Computed values

TaNbS (P4mm); r2SCAN+rVV10; cell volume per atom 17.0 Å³/atom